Simulation summary

rhenium cluster (n = 6) on a bare TiC(100) substrate, lowest heaped or upright form / r²SCAN+rVV10 / minimum Re-Re interatomic distance in the cluster: 2.37 Å / distance to the nearest surface C atom: 1.92 Å / cluster charge by Bader (QTAIM) partitioning: 0.48 e / net Hirshfeld spin moment of the cluster: 1.2 μB / E_adh (vs. isolated cluster at its as-adsorbed geometry, positive if bound): 16.73 eV